r²SCAN run on P42/nmc tetragonal ZrO₂, Gd on 12.5% of cation sites, compensating O vacancies on 3.12% of O sites, clamped to the polar phase's (001) plane at +2% biaxial strain, in its own lowest orientation, one quasi-random Zr28Gd4O62 cell (remark: not checked against measurements; the tetragonal cell is distorted, and is tetragonal only on average) finished: shortest edge of the pseudocubic cell = 5.195 Å, middle edge of the pseudocubic cell = 5.224 Å, longest edge of the pseudocubic cell = 5.415 Å
G0W0@ωB97X-D3(BJ)//ωB97X-D3(BJ) run on gaseous In(OiPr), name: isopropoxoindium finished: binding energy of occupied level 1 (counted from the highest, with levels of like energy grouped) = 8.7 eV
r2SCAN on HSE06 geometries run on monoclinic zirconia, Si incorporated on the Zr sublattice paired with Si incorporated on the Zr sublattice (Si_Zr–Si_Zr), charge -1, spin 1/2, about C1 symmetry, nucleus: O with 1 Si at 1.81 Å and 3 Zr at 2.19 to 2.29 Å, 2.21 Å from the atom with the most spin (remark: this charge is never the stable one) finished: quadrupole coupling eQVzz/h of ¹⁷O = -2.60 MHz, net spin on the atom (in its Voronoi cell) = 0.055 electrons
PBEsol ΔSCF on r2SCAN+rVV10 geometries run on amorphous SiO2 with 2.1 OSiMe3 and 2.1 OH per nm², surface C atom (bonded to 3 H, and to C of the adsorbate; 0.2 Å below the adsorbate-free surface's top heavy atom) beside reacted 2,2,6,6-tetramethyl-3,5-heptanedione (enol) (turned into C12H23O2 (with CH3 from the slab, on Si)), coverage 0.69 per nm² (remark: its lab check passed, but had no case like this; one small patch, and a learned potential made the glass; the surface is metastable, as it has a lower form; other products may be lower) finished: core-level C 1s binding energy (from the vacuum level of the adsorbate-free surface, calibrated to one measured line) = 288.97 eV
r2SCAN with HSE06 band edges run on C (Fd-3m), I on C's site (remark: an unsure finite-size correction; the host's gap may be too narrow) finished: transition level above valence band (+3/+2) = 0.79 eV, transition level below conduction band (+3/+2) = 4.51 eV, transition level above valence band (+2/+1) = 2.01 eV, transition level below conduction band (+2/+1) = 3.29 eV
harmonic transition-state theory on r2SCAN+rVV10//rev-vdW-DF2 run on the reaction Ru(acac)3* + O* → Ru(acac)2* + CH3C(O)2CHC(CH3)O* on Ru(10-11), acac: acetylacetonate (remark: the same calculation in rev-vdW-DF2 missed its lab check on barriers; close to its periodic image, so may depend on the cell's size; the saddle is only one stage's, and another may be higher; the barrier may be far too high, as the path may not begin at the reactant's lowest pose; DFT didn't follow the whole path) finished: log10 of the forward rate constant in s⁻¹ (200 °C, per site at unit coverages) = -9.9, log10 of the forward rate constant in s⁻¹ (300 °C, per site at unit coverages) = -5.8, log10 of the forward rate constant in s⁻¹ (400 °C, per site at unit coverages) = -2.9
r²SCAN run on amorphous mixed oxide of indium, gallium and zinc in the atomic proportions 2:3:1, O atom (neighbours Ga at 1.87 Å (which has 5 O), Ga at 1.92 Å (4 O), Zn at 2.05 Å (5 O); 2.42 Å from the defect) at an O vacancy holding one H (charge -1; as H on metal; the missing O was bonded to 1 In, 2 Ga and 1 Zn; nearest metals Zn at 1.6 Å, Ga at 2.0 Å, Ga at 2.1 Å, In at 2.5 Å and Ga at 2.9 Å) (remark: not checked against measurements; a learned potential made the glass; it may ionize in a larger cell; metals trap two of the electrons, and in HSE06 such forms are almost never as stable as charge +1; without the cell's charged background, about 0.2 eV higher per unit of positive charge; with the core hole its sign may differ) finished: initial-state O 1s binding-energy shift (relative to its element's mean in the defect-free film) = 0.01 eV, initial-state O 1s binding-energy shift (relative to the same atom without the defect) = -0.71 eV
RPBE on rescaled r2SCAN geometries run on molybdenum (Im3̄m, No. 229), N_i–S_Mo defect pair, 108-site supercell (remark: not checked against measurements; the interaction reaches far, so further shells and periodic images may matter; only an order of magnitude, with no vibrational entropy) finished: log10 of the equilibrium pairing constant (the pairs' concentration over the product of the lone atoms', all per host atom, in dilute solution at 100 °C) = 13.0, log10 of the equilibrium pairing constant (the pairs' concentration over the product of the lone atoms', all per host atom, in dilute solution at 400 °C) = 7.0
HSE06 run on Pca21 ZrO₂ with Se replacing 3.12% of the anions, stress-free, Zr32O62Se2 cell finished: mean static permittivity (at fixed strain) = 27.3, static permittivity along the long axis a (at fixed strain) = 23.2, static permittivity along b (at fixed strain) = 27.9, static permittivity along the polar axis c (at fixed strain) = 30.8
TASK run on interstitial hydrogen close to the interface of SiO₂ with the (112̄0) face of 4H-SiC, 1.8 Å into the amorphous SiO2 from interface 1, bonded to 1 O at charge +1, bonded to 1 O at charge -1 (remark: one site in one model; a metastable level in HSE06; the H stays a proton, with its electrons on the stack's own atoms; the same calculation in HSE06 missed its lab check) finished: transition level above valence band of 4H-SiC (0/-1) = 1.16 eV
r2SCAN-D4//ωB97X-D3(BJ) run on the product complex of the gas-phase ligand exchange Rh(hfac)(CO)2 + SiH3N(CH3)2 → Rh(N(CH3)2)(CO)2 + SiH3OC(CF3)(CHC(CF3)(O)), singlet; hfac: hexafluoroacetylacetonate (remark: not checked against measurements) finished: enthalpy at 298 K relative to the separated reactants = -23.5 kJ/mol
r²SCAN run on gallium zinc oxide (amorphous, 5 Ga per 1 Zn), O atom (bonded to 3 Ga; 2.37 Å from the defect) at interstitial H (charge +1; as a hydroxyl; nearest metals Ga at 2.4 Å, Ga at 2.5 Å, Ga at 2.9 Å, Ga at 3.0 Å and Ga at 3.0 Å) (remark: such values missed their lab check; a learned potential made the glass) finished: quadrupole coupling C_Q of ¹⁷O = 3.35 MHz, field-gradient asymmetry η = 0.39
collision-limit rate theory on PBE0-D3(BJ)//ωB97X-D3(BJ) run on gas-phase conversion of W(CH₃O)₃Cl₂ to W(CH₃O)₄Cl via protonolysis by CH₃OH with release of HCl (remark: the same calculation in ωB97M-V missed its lab check on rates; no saddle was found, and the real rate may be far lower; a second search found a slower path, over a saddle; strong spin-orbit coupling is left out) finished: log10 of an upper bound on the rate constant in cm³ molecule⁻¹ s⁻¹ (100 °C, high-pressure limit) = -13.7, log10 of an upper bound on the rate constant in cm³ molecule⁻¹ s⁻¹ (200 °C, high-pressure limit) = -13.0, log10 of an upper bound on the rate constant in cm³ molecule⁻¹ s⁻¹ (300 °C, high-pressure limit) = -12.6, log10 of an upper bound on the rate constant in cm³ molecule⁻¹ s⁻¹ (400 °C, high-pressure limit) = -12.2
r2SCAN on r2SCAN+rVV10 geometries run on bare Cu(111), C atom (in a molecule with no bond to the surface; bonded to H and 2 C; one of 6 alike) of intact adsorbed benzene, coverage 1.14 per nm² (remark: a charge-transfer final state, so the main line may lie higher) finished: Bader charge of C (with the core hole, counting its charge) = -1.28 e, adsorbate's gain of Bader electrons with the core hole (which overstates the charge transfer) = 0.69
PBEsol on rescaled r2SCAN geometries run on an extra Cl atom in amorphous W4N, mean over cells, without zero-point energy (remark: not checked against measurements; an unconverged hop may be higher; for H in metallic glasses such barriers are mostly above the measured ones; a learned potential made the glass) finished: activation energy of permeation (per atom, from Cl2 gas) = 3.59 eV
r²SCAN run on gallium nitride, Ga vacancy paired with Si incorporated on the Ga sublattice (V_Ga–Si_Ga), charge -1, C1 symmetry, local vibrational mode: the 4th highest of 6 found about its light atoms, in a phonon gap (remark: its lab check passed, but had no case like this; the defect has a further local mode, which wasn't calculated) finished: harmonic wavenumber = 454 cm-1, harmonic wavenumber (³⁰Si in place of ²⁸Si at the defect's Si) = 451 cm-1, harmonic wavenumber (¹⁵N in place of ¹⁴N at an N 1.69 Å from the defect's Si) = 449 cm-1
LDA run on layered hexagonal (held flat) GaN with Li on 4.17% of the cation sites and Hf on 8.33% of the cation sites, stress-free, one quasi-random Ga42Hf4Li2N48 cell (remark: the same calculation in HSE06 missed its lab check) finished: calculated band gap (counting any defect levels) = 1.43 eV
harmonic transition-state theory on rev-vdW-DF2 run on reaction Rh(acac)(cod)* → Rh(cyclo[CH2CH2CHCHCH2CHCHCH])(acac)* + H* on Rh(111) precovered with 4.5 C2H5 per nm², 1.57 nm² cell, acac: acetylacetonate, cod: 1,5-cyclooctadiene (remark: this method missed its lab check on clean surfaces' barriers; any barrier to entering the layer is left out; may be too fast, as any rise to the separated fragments isn't counted) finished: log10 of the reaction probability per collision from the gas (300 °C, if the layer doesn't block it) = -5.2
GGA-PBEsol run on amorphous InGaZnO₄ with a surface OH density of 6.9 nm⁻², band of the bend of OH bonded to Ga and In (the lower in wavenumber of 2 such; one mode per cell) at the reacting site before the step O-H* + O-SiH3* → (O)2SiH2* + H2 (earlier: SiH3(NiPr2) binds at O-H and loses NiPr2 as HNiPr2), 1.2 nm² cell (remark: not checked against measurements; one small patch, and a learned potential made the glass; less sure, as it couples to atoms that were held; rough, from few k-points) finished: infrared intensity (per cell, summed over both in-plane directions) = 22 km/mol
r2SCAN+rVV10 run on clean m-WO₃(001) surface with an adsorbed Mo_3 cluster, unreacted with the surface (remark: this method missed its lab check; may include a change of the surface itself; an atom lies within the surface; rests on an intact structure that is metastable against reacting with the surface) finished: energy of the heaped or upright form less the flat-lying form = -0.29 eV
B3LYP-D4/C-PCM run on second transition state in the aqueous cleavage of the Si-Si bond of SiH(OSiH3)2-SiH3 (a cluster model of silicon's native oxide) by HF with H3O⁺, 3 further explicit waters, etchant at 1 mol/L, its parts already together, associative path; at this point: Si-Si breaks and H transfer finished: Si-Si distance (bond to the leaving group) = 3.250 Å, magnitude of the imaginary frequency = 188 cm-1
rev-vdW-DF2 run on solid Mn(C12H28NP2S2)2 (C12H28NP2S2 has SMILES CC(C)P(=S)(N=P([S-])(C(C)C)C(C)C)C(C)C), molecular crystal, space group P-1, 2 formula units per primitive cell (remark: this method missed its lab check on differences between like compounds; this functional's sublimation energies depend on the pseudopotentials) finished: static sublimation energy (no vibrations) = 211.8 kJ/mol, sublimation enthalpy at 298 K (estimated as the static energy minus 2RT) = 206.8 kJ/mol, energy to separate the crystal into unrelaxed molecules = 222.2 kJ/mol, energy change of a free molecule on relaxing from its shape in the crystal = -10.4 kJ/mol
r2SCAN on HSE06 geometries run on alpha-alumina (R3̄c, No. 167), Pt incorporated on the Al sublattice (Pt_Al), charge -2, spin 1/2, about C1 symmetry, nucleus: Al with 6 O at 1.86 to 1.97 Å, 4.59 Å from the atom with the most spin (remark: this charge is never the stable one) finished: quadrupole coupling eQVzz/h of ²⁷Al = 1.63 MHz, net spin on the atom (in its Voronoi cell) = 0.002 electrons
r2SCAN+rVV10 run on H-terminated Si(100)-(2×1), one H per dimer atom, etch step (*Si)2SiBr2 + Br(g) → (*Si)SiBr3 + *Si• (Br• breaking the Si-Si back bond; once the site has reacted with 1 HBr), 1.18 nm² cell (remark: this method missed its lab check on barriers; a barrierless path may exist; a structure isn't fully relaxed; its electronic state is in doubt; semilocal DFT tends to lower or remove radicals' barriers; the path was followed in a higher electronic state; without the halogen atom's spin-orbit coupling) finished: transition-state energy (relative to the separated reactants) = -1.07 eV
binary-encounter-Bethe (BEB) theory on G0W0 levels//ωB97X-D3(BJ) run on gaseous Si(CF3)Cl3, name: trichloro(trifluoromethyl)silane (remark: not checked against measurements) finished: electron-impact ionization rate coefficient (Maxwellian electrons, kT = 2 eV) = 1.3e-16 m³/s, electron-impact ionization rate coefficient (Maxwellian electrons, kT = 3 eV) = 1.6e-15 m³/s, electron-impact ionization rate coefficient (Maxwellian electrons, kT = 5 eV) = 1.4e-14 m³/s, electron-impact ionization rate coefficient (Maxwellian electrons, kT = 10 eV) = 9.2e-14 m³/s
optB88-vdW//rev-vdW-DF2 run on the reaction TiCpCl3* + Si* → TiCpCl2* + SiCl* on Si/Ti-terminated C54-TiSi2(131) (axes a < b < c) (remark: the same calculation in rev-vdW-DF2 missed its lab check; the barrier may be too low, as DFT didn't follow the whole path) finished: activation barrier from the separately adsorbed reactants = 0.65 eV
HSE06 run on baddeleyite-type hafnium oxide, W incorporated on the Hf sublattice paired with Sc incorporated on the Hf sublattice (W_Hf–Sc_Hf), charge +2, spin 1/2, about C1 symmetry, nucleus: O with 2 Hf at 2.14 to 2.25 Å and 1 Sc at 2.18 Å, with the most spin finished: isotropic ¹⁷O hyperfine coupling a = -44.8 MHz, axial ¹⁷O hyperfine coupling b (A∥ = a + 2b) = -124 MHz, quadrupole coupling eQVzz/h of ¹⁷O = -14.8 MHz, field-gradient asymmetry η = 0.09, net spin on the atom (in its Voronoi cell) = 0.844 electrons, net s spin on the atom (in its PAW sphere) = 0.012 electrons
HSE06 on r2SCAN geometries run on amorphous Ga-Zn oxide (Ga:Zn = 1:5), Ga atom (bonded to 5 O; 3.75 Å from the defect) at an O vacancy holding one H (charge +1; as H on metal; the missing O was bonded to 1 Ga and 3 Zn; nearest metals Zn at 1.9 Å, Ga at 2.0 Å, Zn at 2.0 Å, Zn at 2.4 Å and Zn at 3.1 Å) (remark: such values missed their lab check; a learned potential made the glass) finished: quadrupole coupling C_Q of ⁷¹Ga = 9.3 MHz
HSE06 run on aluminum nitride, Sb incorporated on the N sublattice (Sb_N), charge +3, spin 3/2, about C3v symmetry, nucleus: Al with 4 N at 1.87 to 1.98 Å, 1 Sb at 2.54 Å and 3 Al at 2.55 Å, 2.54 Å from the atom with the most spin (remark: the ground state is unsure) finished: quadrupole coupling eQVzz/h of ²⁷Al = 8.42 MHz, field-gradient asymmetry η = 0.00, net spin on the atom (in its Voronoi cell) = 0.042 electrons, net s spin on the atom (in its PAW sphere) = -0.004 electrons, net p spin on the atom (in its PAW sphere) = 0.002 electrons, net d spin on the atom (in its PAW sphere) = 0.013 electrons
r2SCAN ΔSCF run on monoclinic HfO2(010) between TiN(001) electrodes, added Si atom (bonded to 4 O at 1.61 to 1.68 Å; 3.1 Å into the monoclinic HfO2(010) from the electrode's outer plane) at Si on Hf's site (3.1 Å into the monoclinic HfO2(010) from the electrode's outer plane) in a stack (remark: atoms' shifts narrowly missed their lab check; one small model of the interface; the stack has a lower, rebuilt form; includes a wider rearrangement of the stack; the oxide's binding energies are probably too high) finished: core-level Si 2p binding energy (from the Fermi level, calibrated to one measured line) = 103.69 eV
r2SCAN+rVV10 with PBEsol's Born charges and ε∞ run on rutile TiO₂ with 1 Ti replaced by B and 1 interstitial hydrogen in a supercell of 16 formula units, lowest arrangement found, stress-free, space group P1, the ideal rutile cell's axes a ≤ b, single domain at 0 K and fixed strain (remark: this method missed its lab check; the rutile cell can't hold a distortion that may lower it; the cell is polar, so this may be a frozen ferroelectric's response; undoped rutile TiO2 comes out much too soft) finished: permittivity between fields of ±1 MV/cm (along c) = 154, polarization induced by 1 MV/cm (along c, in the stiffer sense) = 13.42 μC/cm², energy density stored at 1 MV/cm (along c, in the stiffer sense) = 6.39 J/cm³, polarization induced by 1 MV/cm (along c, in the softer sense) = 13.67 μC/cm², energy density stored at 1 MV/cm (along c, in the softer sense) = 6.53 J/cm³
HISS run on N-decorated O vacancy near the interface of amorphous La₂O₃ on amorphous SiO₂, 1.8 Å into the amorphous La2O3 from interface 1 (remark: one site in one model; a metastable level in HSE06; the same calculation in HSE06 missed its lab check) finished: transition level above valence band of amorphous La2O3 (0/-1) = 2.66 eV